Compound	Symmetry	Case	Functional	net magnetization [μB/atom]	experimental value
hexagonal CoRh	P-6m2	-	DFT-PBEsol	1.18	-
cubic elemental iron	Im-3m	relaxed from bcc	DFT-PBEsol	2.12	saturation moment per atom 2.22 μB (ground state)
orthorhombic nickelous oxide	Cmc21	-	DFT-PBEsol	0.00	-
cubic FePd3	Pm-3m	using the Ni3Fe cell parameters	DFT-PBEsol	0.93	unstrained FePd3 (Cu3Au type, Pm-3m): saturation moment per atom 1.1 μB (atomically ordered, low temperature)